First-principles data

SCAN run on cubic Hf1 Si2 (#225) finished: density of states within about 0.2 eV of the Fermi level = 0.778 states/eV per atom, mean Fermi velocity = 5.256 10⁵ m/s
PBEsol run on orthorhombic O3 Sr1 Ti1 (#74) (remark: doubtful) finished: hole mass (harmonic mean over directions) = 1.471 m_e